Calculated properties

r2SCAN molecular dynamics predicts that the recoil ejection of SiBr from the surface of Si(100)-(2×1), with one Br on each dimer atom (kick along the outward normal to the group SiBr as a whole, which has 3 Si-Si bonds to the surface and whose Si lies 2.10 Å below the highest atom, 1.18 nm² cell at 0 K) (remark: this method missed its lab check on differences between elements' cohesive energies; a weaker kick already tears the group apart; the threshold for a recoil of one of its atoms alone could be quite different) has a threshold recoil energy of 16.9 eV and a ratio of threshold recoil energy to frozen-atom removal energy of 2.75. r2SCAN molecular dynamics gives the recoil ejection of O from the surface of initially bare Ru(0001), then modified (added O: 1.3 per nm²) (kick along the outward normal to the O atom, which has 3 O-Ru bonds to the surface and is outermost, 0.76 nm² cell at 0 K) (remark: this method missed its lab check on differences between elements' cohesive energies) a threshold recoil energy of 6.36 eV and a ratio of threshold recoil energy to frozen-atom removal energy of 1.03. r2SCAN molecular dynamics predicts that the recoil ejection of F from the surface of F-modified Mo(110) (1.2 F nm⁻² added to the bare surface) (kick along the outward normal to the F atom, which has 3 F-Mo bonds to the surface and is outermost, 0.84 nm² cell at 0 K) (remark: this method missed its lab check on differences between elements' cohesive energies; the fragment may still share charge with the slab where its flight was stopped) has a threshold recoil energy of 5.30 eV and a ratio of threshold recoil energy to frozen-atom removal energy of 1.02. r2SCAN molecular dynamics gives the recoil ejection of C from the surface of H-terminated 4H-SiC(0001) with one H bonded to every topmost Si (kick 25° from the outward normal at a random open azimuth to the C atom, which has 4 C-Si bonds to the surface and lies 2.10 Å below the highest atom, 0.98 nm² cell at 0 K) (remark: not checked against measurements; it probably has to squeeze past another atom) a threshold recoil energy of 19.2 eV and a ratio of threshold recoil energy to frozen-atom removal energy of 1.45.